Calculated properties

ordered Hf0.8Zr0.2N [No. 166] ((0001)-plane biaxial strain: -0.5%) was studied in GGA-PBEsol, where its cell length a equals 3.168 Å, its unit-cell parameter c equals 39.20 Å, its crystal density equals 12.80 g/cm3, its mean NN distance equals 2.236 Å, its shortest N nearest-neighbour distance equals 2.214 Å and its distance from nitrogen to the furthest atom in its first coordination sphere equals 2.288 Å.
Within r²SCAN, AlGaIn2P4 [No. 8] ((001)-plane biaxial strain: -3%) is found to have a cell length a of 12.91 Å, a length of lattice vector b of 3.889 Å, a unit-cell parameter c of 7.120 Å, a crystal density of 4.230 g/cm3, a mean NN distance of 2.382 Å and a shortest Ga nearest-neighbour distance of 2.338 Å.
AgCu4As3S4 [Pm] (+0.75% biaxial strain in the (001) plane) was studied in GGA-PBE, where its cell length a equals 5.514 Å, its length of lattice vector b equals 3.912 Å, its unit-cell parameter c equals 11.37 Å, its crystal density equals 4.857 g/cm3, its mean NN distance equals 2.289 Å and its shortest Ag nearest-neighbour distance equals 2.447 Å.
Within GGA-PBEsol, Bi3Ba4NaO [No. 140] is found to have a cell length a of 8.709 Å, a unit-cell parameter c of 16.95 Å, a crystal density of 6.278 g/cm3, a mean NN distance of 2.887 Å, a shortest Ba nearest-neighbour distance of 2.545 Å and a distance from barium to the furthest atom in its first coordination sphere of 2.545 Å.
TaInSe4 [No. 187] (P = 0.5 GPa) was studied in r2SCAN+D3(BJ), where its cell length a equals 3.538 Å, its unit-cell parameter c equals 12.92 Å, its crystal density equals 7.250 g/cm3, its mean NN distance equals 2.667 Å, its shortest Se nearest-neighbour distance equals 2.618 Å and its distance from selenium to the furthest atom in its first coordination sphere equals 2.717 Å.
Within GGA-PBEsol, Zr2Te3 [No. 148] (+0.5% uniaxial deformation along [0001]) is found to have a cell length a of 6.814 Å, a unit-cell parameter c of 20.23 Å, a crystal density of 6.925 g/cm3, a mean NN distance of 2.869 Å, a shortest Te nearest-neighbour distance of 2.854 Å and a distance from tellurium to the furthest atom in its first coordination sphere of 2.920 Å.
Mn2NdCaO6 [No. 31] was studied in PBE+U, where its cell length a equals 7.653 Å, its length of lattice vector b equals 5.537 Å and its unit-cell parameter c equals 5.436 Å.
Within GGA-PBEsol, ZnPb6Se7 [No. 166] (+3.6% uniaxial deformation along [0001]) is found to have a cell length a of 4.169 Å, a unit-cell parameter c of 75.41 Å, a crystal density of 8.171 g/cm3, a mean NN distance of 2.981 Å, a shortest Zn nearest-neighbour distance of 2.759 Å and a distance from zinc to the furthest atom in its first coordination sphere of 2.759 Å.
Within GGA-PBEsol, NbLaBa2O6 [No. 12] ((100)-plane biaxial strain: -2%) is found to have a cell length a of 10.46 Å, a length of lattice vector b of 5.933 Å, a unit-cell parameter c of 6.022 Å, a crystal density of 6.438 g/cm3, a mean NN distance of 2.154 Å and a shortest La nearest-neighbour distance of 2.316 Å.
In4GaBAs6 [Cm] was studied in r²SCAN, where its cell length a equals 18.23 Å, its length of lattice vector b equals 4.094 Å, its unit-cell parameter c equals 8.176 Å, its crystal density equals 5.526 g/cm3, its mean NN distance equals 2.434 Å and its interaxial angle β in the conventional cell equals 103.0 degrees.
Within GGA-PBE, AlGa3P3As [No. 8] ((001)-plane biaxial strain: +2%) is found to have a cell length a of 13.31 Å, a length of lattice vector b of 4.013 Å, a unit-cell parameter c of 6.740 Å, a crystal density of 3.797 g/cm3, a mean NN distance of 2.410 Å and a shortest P nearest-neighbour distance of 2.379 Å.
Within GGA-PBEsol, Ga2MgGeN4 [No. 82] ((001)-plane biaxial strain: +0.75%) is found to have a cell length a of 4.538 Å, a unit-cell parameter c of 9.023 Å, a crystal density of 5.227 g/cm3, a mean NN distance of 1.924 Å, a shortest Ge nearest-neighbour distance of 1.884 Å and a distance from germanium to the furthest atom in its first coordination sphere of 1.884 Å.
NiPtTi2Si2 [No. 31] ((010)-plane biaxial strain: +1.5%) was studied in GGA-PBEsol, where its cell length a equals 3.756 Å, its length of lattice vector b equals 6.116 Å, its unit-cell parameter c equals 7.281 Å, its crystal density equals 8.055 g/cm3, its mean NN distance equals 2.444 Å and its shortest Ni nearest-neighbour distance equals 2.365 Å.
Sn2CdMgPbS5 [No. 42] (I4mm configuration, 0% heteroatomic pairs) was studied in GGA-PBE, where its cell length a equals 5.766 Å, its length of lattice vector b equals 5.789 Å, its unit-cell parameter c equals 28.24 Å, its crystal density equals 5.225 g/cm3 and its mean NN distance equals 2.697 Å.
WFe2Pb3O9 [No. 164] was studied in PBE+U, where its cell length a equals 5.683 Å and its unit-cell parameter c equals 6.975 Å.
Within r2SCAN+rVV10, boron nitride [No. 187] ((0001)-plane biaxial strain: +2%) is found to have a cell length a of 2.552 Å, a unit-cell parameter c of 6.458 Å, a crystal density of 2.263 g/cm3, a mean NN distance of 1.473 Å, a shortest N nearest-neighbour distance of 1.473 Å and a distance from nitrogen to the furthest atom in its first coordination sphere of 1.473 Å. As measured, unstrained BN (c-BN, diamond-like, F-43m) has a density of 3.43 g/cm³. As measured, unstrained BN (α-BN, graphite type, P-6m2) has a = 2.504, c = 6.674 Å.